Formula; Symmetry; System; Functional; Remark; Result
CaZrMn4Si4; P4/mmm; Ta_Zr defect, on 1 of 4 sublattice sites; PBEsol+DMFT; -; "maximum long-time d-shell magnetic moment in the paramagnetic phase 2.121 μ_B; largest instantaneous d-shell magnetic moment 2.696 μ_B"
Nb2Te3 (010); P21/m; slab thickness = 3.6 Å; HSE06; -; calculated bandgap energy 0.43 eV
ScRh3C; Pm-3m; Ti substituting for Sc, 1 in 8; vdW-DF2; doubtful: it includes the strain energy of another functional's geometry; energy of substitution 1.45 eV
In5GaSb6; Pmm2; Cd substituting for In (site 1 of 3), 1 in 20; HSE06; doubtful: it includes the strain energy of another functional's geometry; energy of substitution 0.53 eV
Co2CuSi2; P4/mbm; Au_Co defect, on 1 of 12 sublattice sites; r2SCAN; -; "unit-cell parameter a 6.632 Å; c-axis lattice parameter 2.589 Å; average distance from the dopant site to its 13 nearest neighbors 2.645 Å; change in average atomic volume 3.328 %"
Sr5N2Se2 (110); C2/m; slab thickness = 9.2 Å; HSE06; -; calculated direct gap Eg,dir 1.602 eV
CdZn2Se3; Cc; -; HLE16; -; "calculated largest gap near EF 2.271 eV; calculated energy gap between occupied and unoccupied states 2.271 eV"
Sr2CN2F2; P-3m1; -; r2SCAN; -; V/N 16.8 Å3/atom
AgCuHgGeTe4; I-4; neutral Ge-on-Ag antisite, 32-atom cell, from the pure elements; PET-MAD-S 1.6+D3(BJ) (machine-learned potential); -; formation energy 1.13 eV
SrMgNiGa; R3m; Zr_Sr defect, on 1 of 8 sublattice sites; r2SCAN; -; "unit-cell parameter a 4.194 Å; c-axis lattice parameter 18.01 Å; average distance from the dopant site to its 11 nearest neighbors 3.173 Å; change in average atomic volume -1.763 %"
SnSe (tin selenide); P21/m; nanosheet, N = 2 layers; rVV10; doubtful: the cells may differ in a second way, such as a distortion that only some of them made, so their differences needn't come from the stated change; orientationally averaged effective hole mass (harmonic average) 0.203 m_e
LuCuO2 (11-20); R-3m; slab thickness = 3.4 Å; r2SCAN; -; ionisation energy 4.98 eV
Ti2VAu; P4/mmm; Cd_Au defect, on 1 of 8 sublattice sites; r2SCAN; -; density of electronic states g(E) within roughly 0.4 eV on either side of the Fermi level 1.124 states/eV per atom
HfAu2Zn; -; (110)-oriented slab, approx. thickness 9 Å, Zr instead of the outermost Hf; PBEsol; -; density of electronic states g(E) within roughly 0.2 eV on either side of the Fermi level 0.631 states/eV per atom
Zr2VCN2; Imm2; -; MACE-MPA-0 (machine-learned potential); -; "VRH shear modulus G 124.9 GPa; Young's modulus E in the Hill approximation 316.0 GPa; Poisson's ratio (Voigt–Reuss–Hill average) 0.265; longitudinal sound speed in the polycrystalline material 7.680 km/s; transverse sound velocity vt of the polycrystalline aggregate 4.343 km/s; elastic-constant Debye temperature TD 638.5 K"
CaMgGe; P4/nmm; As substituting for Ge, 1 in 8; r2SCAN+D3(BJ); doubtful: the moment doesn't fit the electron count, so bands are partly filled on this k-mesh; "net spin magnetisation per cell 0.853 μ_B; highest spin moment of any atom 0.050 μ_B"
chalcopyrite silver indium telluride; -; Sb_In defect, on 1 of 10 sublattice sites; mBEEF; doubtful: it includes the strain energy of another functional's geometry; energy of substitution 1.57 eV
Mg2Rh; P-62m; -; r2SCAN; -; density of electronic states g(E) within roughly 0.4 eV on either side of the Fermi level 0.322 states/eV per atom
PtSe2; R-3m; sheet, 1 layer; HSE12s; -; ionisation energy 6.11 eV
SrCuBi; P-6m2; -; PET-OMAD-S (machine-learned potential); -; "elastic stiffness constant C44 19.00 GPa; Poisson's ratio (Voigt–Reuss–Hill average) 0.251; longitudinal sound speed in the polycrystalline material 3.215 km/s; transverse sound velocity vt of the polycrystalline aggregate 1.853 km/s; elastic-constant Debye temperature TD 203.4 K"
cubic tin telluride; -; Ti_Sn defect, on 1 of 16 sublattice sites; PBEsol; -; "net spin magnetisation per cell 1.963 μ_B; highest spin moment of any atom 1.363 μ_B"
Ga2BN2P (100); Imm2; slab thickness = 8.0 Å; HISS; -; calculated direct gap Eg,dir 2.982 eV
Mg4Pb4TeS3Se4; P1; -; PBEsol; -; V/N 23.9 Å3/atom
La2Ni2Ga; C2/c; (010) surface, 8.2 Å film; HSE06; doubtful: it includes the strain energy of another functional's geometry; specific surface energy 1.12 J/m^2